TaIr3 in R-3m
functional: OFR2
near-Fermi-level density of states (DOS, window half-width ≈ 0.4 eV): 0.398 states/eV per atom
relative energy E_rel (reference: Pm-3m structure): 5.27 meV/atom

rhombohedral C3 Fe6 N2 in R-3m, 6 GPa
functional: PBEsol
near-Fermi-level density of states (DOS, window half-width ≈ 0.4 eV): 0.757 states/eV per atom